Simulation summary

[GAM] cubic Mo-Ir-Cu compound Mo6IrCu [Pm-3, no. 200]: electronic density of states near the Fermi level (within about 0.4 eV) = 1.046 states/eV per atom